Simulation summary

The (310) surface of Y3GaN (Pm-3m) was studied in r2SCAN, where its surface energy equals 1.4 J/m².
GdNi2Sn2 (P4/nmm, tetragonal) was studied in r2SCAN, where its largest atomic moment equals 7.13 μB, its magnetisation equals 0.00 T, its size of the spin polarisation at Fermi level equals 0.00 % and its lead of parallel spins over the best other order equals -6 meV per magnetic atom.